r²SCAN+rVV10 with HSE06 band edges predicts that Fddd Ag2SO4(011)/Pm-3m BaSnO3(110) has a valence offset (film less substrate) of 0.177 eV and a conduction offset (film less substrate) of 0.755 eV.
r²SCAN+rVV10 predicts that Pm-3m Ti3AlN(110) on R-3m BaTiF6(01-12) (remark: this method failed a lab check: work of separation) has a work of separation of 2.09 J/m².
r²SCAN+rVV10 with HSE06 band edges gives P63mc ZnO(10-10) on Pna21 ZnGeN2(100) a valence offset (film less substrate) of -0.832 eV and a conduction offset (film less substrate) of -1.57 eV.
r²SCAN+rVV10 predicts that I4/mmm In(001) on Pnma Sb2S3(100) has a shortest distance across of 2.74 Å and an interface dipole of -0.0727 eV.
r²SCAN+rVV10 with HSE06 band edges predicts that F-43m AlSb(110)/F-43m CuI(110) has a valence offset (film less substrate) of 0.762 eV and a conduction offset (film less substrate) of -0.239 eV.
r²SCAN+rVV10 gives Fm-3m Pb(110) on top of R-3c InF3(0001) (remark: this method failed a lab check: work of separation) a work of separation of 0.578 J/m².
r²SCAN+rVV10 with HSE06 band edges gives Pm-3m KMgF3(110)/Fm-3m HfO2(110) a valence offset (film less substrate) of -2.76 eV and a conduction offset (film less substrate) of 1.61 eV.
r²SCAN+rVV10 predicts that P63/mmc Lu(0001) on top of P6/mmm SrPd5(0001) has a work of separation of 5.22 J/m², a shortest distance across of 2.61 Å and a contact potential of -1.55 eV.
r²SCAN+rVV10 predicts that P4/nmm ZrSiS(001) on top of P-3m1 MgBr2(0001) has a shortest distance across of 3.56 Å and an interface dipole of 0.0855 eV.
r²SCAN+rVV10 gives R-3m RbSmS2(0001) on top of I41/amd GdVO4(100) a work of separation of 0.268 J/m², a shortest distance across of 2.85 Å and an interface dipole of -2.53 eV.
r²SCAN+rVV10 gives P63/mmc TaS2(0001) on top of P63mc MoN(10-10), coincidence cell 2 a work of separation of 1.29 J/m², a shortest distance across of 2.45 Å and a contact potential of 1.74 eV.
r²SCAN+rVV10 gives Sc3Bi in Pm-3m a net moment of 0.9 μB per atom.